DFT results

- Hg2MgSe2Te (Immm): WC DOS within ~0.2 eV of E_F 0.311 states/eV per atom
- TlGaSSe, 2D sheet: hybrid DFT (HSE06) (remark: doubtful) EA 4.6 eV
- w-BN: PBE+D3(BJ) softest optical mode frequency at q = 0 (negative if unstable) 473.1 cm-1, direction-averaged optical dielectric constant 4.608; vs measured: BN (cubic): electronic permittivity = 4.5 (polycrystal, 298 K, hot-pressed compact of crystallites, infrared reflectivity oscillator analysis)
- HfGeO4 (I41/a), (001)-plane biaxial strain: +1.5%: DFT (PBEsol) a 4.915 Å, c lattice constant 10.31 Å, mass per unit volume 8.399 g/cm^3, average nearest-neighbor distance ⟨d_NN⟩ 1.851 Å, minimum distance from Ge to its nearest neighbors 1.792 Å, maximum first-shell bond length around germanium 1.792 Å; vs measured: unstrained HfGeO4 (scheelite, I41/a): a = 4.849 Å (X-ray diffraction)
- Ta2Nb3C2N3 (Amm2), +1.2% biaxial strain in the (001) plane: DFT (r2SCAN) DOS within ~0.2 eV of E_F 0.493 states/eV per atom, ΔE vs. the undeformed cell 6.835 meV/atom, mean biaxial stress (tension positive) 8.238 GPa
- CoAg2Cu5 (P3m1): DFT-LDA (remark: doubtful: it includes the strain energy of another functional's geometry) ΔE_f 0.2 eV/atom
- Ba2NbZrO6 (P4/mmm): SevenNet-0 (machine-learned potential) bulk modulus 151 GPa
- NbMoS3Se, 2D sheet, +0.75% uniaxial strain along the shortest lattice vector: rev-vdW-DF2 (remark: doubtful) work function Φ 6.2 eV
- BaSrHf2O6 (P4/mmm), +1.6% biaxial strain parallel to (110), zero out-of-plane strain: DFT (PBEsol) (remark: doubtful) harmonic average of the effective mass of holes over crystal directions 1.321 m₀
- MnSi2 (I4/mmm): revPBE magnetic moment per atom 0.3 μB per atom
- Pb2TiSnO6 (P4/mmm), at 15 GPa: PET-OMat-S (machine-learned potential) average volume per atom 12 Å^3/atom
- Cr3WMo2N6 (Cm): DFT (PBEsol) a 11.79 Å, b lattice parameter 2.763 Å, c lattice constant 7.237 Å, mass per unit volume 9.525 g/cm^3, average nearest-neighbor distance ⟨d_NN⟩ 2.041 Å, cell angle beta (conventional cell) 114.5 degrees